First-principles data

Compound  Case  Functional  Remark  ²³Na Fermi contact term [MHz]  ²³Na axial hyperfine parameter b (with A∥ = a + 2b) [MHz]
zinc-blende GaAs  Na incorporated on the Ga sublattice (NaGa), charge -1, spin 1/2, about C3v symmetry, nucleus: Na with 4 As at 2.65 to 2.68 Å, part of the defect, 2.68 Å from the atom with the most spin  PBEsol on HSE06 geometries  the isotropic part lacks core polarization  8.35  6.66